MS1 run on tetragonal CdHgSe2 in I-42d, tetragonal, neutral Cd-site vacancy, 32-atom supercell, elemental reference states (remark: doubtful: it includes the strain energy of another functional's geometry) finished: defect formation energy = 3.0 eV
MACE-MPA-0 (machine-learned potential) run on cubic YCu7O12 in Im-3, cubic, neutral Cu-site vacancy (6-fold site), 40-atom supercell, elemental reference states finished: defect formation energy = 3.2 eV
DFT-PBEsol run on tetragonal HfPd2Ag in P4/mmm, tetragonal, neutral H in an interstitial position, 32-atom supercell, elemental reference states (remark: doubtful) finished: defect formation energy = 0.1 eV
r2SCAN+rVV10 run on XA-type Fe2CoSi, neutral Co-site vacancy, 32-atom supercell, elemental reference states (remark: doubtful: it includes the strain energy of another functional's geometry) finished: defect formation energy = 1.9 eV
PET-OMat-S (machine-learned potential) run on tetragonal FeCo2PtNi4 in P4mm, tetragonal, neutral Fe-on-Co antisite defect, 32-atom supercell, elemental reference states finished: defect formation energy = -0.1 eV
DFT-PBEsol run on tetragonal Mo6PtNi in P4/mmm, tetragonal, neutral Mo-on-Pt antisite defect, 32-atom supercell, elemental reference states finished: defect formation energy = 2.3 eV
SCAN+rVV10 run on tetragonal HfTiGe in P4/nmm, tetragonal, neutral Ti-on-Ge antisite defect, 24-atom supercell, elemental reference states (remark: doubtful: it includes the strain energy of another functional's geometry) finished: defect formation energy = 3.5 eV
DFT-r2SCAN run on monoclinic GaAlAs2 in Pm, monoclinic, neutral Al-site vacancy (site 3 of 3), 48-atom supercell, elemental reference states finished: defect formation energy = 4.5 eV
r2SCAN+rVV10 run on tetragonal ZnNi2Se4 in I41/amd, tetragonal, neutral native Zn interstitial, 28-atom supercell, elemental reference states (remark: doubtful: a label or description may not fit the structure that was computed) finished: defect formation energy = 0.1 eV
DFT-PBEsol run on Rh4CuZn3 in I4/mmm, neutral Rh-on-Zn antisite (site 2 of 2), 32-atom cell, from the pure elements finished: defect formation energy = 1.1 eV
DFT-PBEsol run on Ta2Mo3 in I4/mmm, neutral Mo vacancy (8-fold site), 25-atom cell, Mo-rich finished: defect formation energy = 3.4 eV
r2SCAN+rVV10 run on rhombohedral Na2PbCdCl6 in R3, rhombohedral, neutral Cl-site vacancy (site 1 of 2), 30-atom supercell, elemental reference states finished: defect formation energy = 3.8 eV
PET-OMAD-S (machine-learned potential) run on Cd3Zn2S3Se2 in Imm2, neutral Cd vacancy (next to 2 S and 2 Se), 30-atom cell, from the pure elements finished: defect formation energy = 3.1 eV
DFT-PBEsol run on monoclinic Cs5Br3I2 in C2/m, monoclinic, neutral F in an interstitial position, 30-atom supercell, elemental reference states finished: defect formation energy = -1.0 eV
DFT-PBEsol run on SrAu6Ga2 in C2/m, neutral Au-on-Sr antisite, 36-atom cell, from the pure elements finished: defect formation energy = 3.6 eV
DFT-r2SCAN run on tetragonal Y2PdAg in P4/mmm, tetragonal, neutral Pd-on-Y antisite defect, 32-atom supercell, elemental reference states finished: defect formation energy = 0.3 eV
r2SCAN+rVV10 run on orthorhombic Sc6NiZn5 in Cmmm, orthorhombic, neutral Zn-on-Sc antisite defect (next to 1 Ni, 6 Sc and 7 Zn), 36-atom supercell, elemental reference states (remark: doubtful: it includes the strain energy of another functional's geometry) finished: defect formation energy = 0.9 eV
DFT-HSE06 run on LaPdNiSb2 in P4/nmm, neutral Ni vacancy, 30-atom cell, from the pure elements (remark: doubtful: it includes the strain energy of another functional's geometry) finished: defect formation energy = 0.9 eV
MACE-MPA-0 (machine-learned potential) run on tetragonal CaMg2Pd9 in P4/mmm, tetragonal, neutral Ca-on-Pd antisite defect (site 2 of 4), 24-atom supercell, elemental reference states finished: defect formation energy = -0.8 eV
DFT-HSE06 run on Y6As2Sb3Bi in P-1, neutral Bi-on-Sb antisite (site 1 of 2), 36-atom cell, from the pure elements (remark: doubtful: it includes the strain energy of another functional's geometry) finished: defect formation energy = 0.6 eV
PET-OMat-S (machine-learned potential) run on cubic Co2PtTe4 in Fd-3m, cubic, neutral Pt-site vacancy, 28-atom supercell, elemental reference states finished: defect formation energy = 0.5 eV
r2SCAN+rVV10 run on TiCu2Al in P2/m, neutral Cu vacancy (next to 4 Al, 6 Cu and 2 Ti), 36-atom cell, from the pure elements (remark: doubtful: it includes the strain energy of another functional's geometry) finished: defect formation energy = 0.6 eV
DFT (LDA) run on monoclinic MgCdTe2 in C2/m, monoclinic, neutral Te-site vacancy (next to 4 Cd and 2 Mg), 48-atom supercell, elemental reference states (remark: doubtful: it includes the strain energy of another functional's geometry) finished: defect formation energy = 0.8 eV
DFT-PBEsol run on rhombohedral InGa6As7 in R3, rhombohedral, neutral Cu in an interstitial position, 28-atom supercell, elemental reference states (remark: doubtful) finished: defect formation energy = 1.8 eV